First-principles data

PaB12 (Fm-3m) (gap: HSE06, wavelength: 385, period: 100, width: 30, height: 150) was studied in r2SCAN, with independent particles, where its film refractive index at 385 nm equals 3.50 and its 385 nm k value of the film equals 2.69.